Computed values

## a-InGaZnO (In:Ga:Zn = 1:1:2), O atom (of a hydroxyl; neighbours Zn at 2.05 Å (which has 5 O), Zn at 2.06 Å (4 O), In at 2.37 Å (5 O); H at 0.966 Å; 0.97 Å from the defect) at interstitial H (charge +1; as a hydroxyl; nearest metals Zn at 2.5 Å, Zn at 2.6 Å, In at 2.8 Å, Zn at 2.8 Å and Zn at 2.9 Å), 1 eV broadening, energy scale calibrated to ZnO's measured peak
r²SCAN with half a core hole results
remark: such values missed their lab check; a learned potential made the glass
O K-edge absorption onset at a cross section of 0.25 Mb: 533.46 eV
spectral centroid Ec of the oxygen K-edge absorption in the range 528 to 548 eV: 539.90 eV
X-ray absorption peak energy Ep (O K edge, 1st of 3 peaks): 535.5 eV
O K-edge absorption peak energy (2nd of 3 peaks): 539.3 eV
O K-edge photoabsorption peak location (no. 3 of 3): 546.3 eV

## diamond (C), Pd_C, charge +1, spin 1/2, about C3v symmetry, nucleus: Pd with 12 C at 1.85 to 2.56 Å, part of the defect, 1.86 Å from the atom with the most spin
PBEsol on HSE06 geometries results
integrated spin magnetization in the atom's Voronoi volume: 0.202 electrons